Calculations on the reaction Hf(NMe2)4 → HfC8H24N4(H)* (in which the surface's O-H bond parts, with what it took from the surface in brackets; Hf(NMe2)4 = tetrakis(dimethylamido)hafnium) at a full inhibitor layer of 1-octanethiol (bound by OctSH + OH* → C8H17S* + H2O; 4.2 per nm²), less one molecule per cell, on a-HfO₂ with an OH site density of 6.7 sites/nm² (1.19 nm² cell, gas at 10 Pa) with transition-state theory on HSE06-D3(BJ)//r2SCAN+rVV10 (remark: not checked against measurements; from a constrained structure, not a true saddle; one patch of a glass that a learned potential made; the top may be a constrained point on the way into the layer; with estimated vibrations) yield an Arrhenius activation energy referenced to the adsorbed state at 250 °C of 0.69 eV, a log10 of the rate constant from the adsorbed state in s⁻¹ at 250 °C of 3.2, a base-10 logarithm of the reverse rate coefficient in s⁻¹ at 250 °C of 3.0 and a log10 of the forward rate per site in s⁻¹ at 250 °C, ignoring the reverse reaction of -5.5.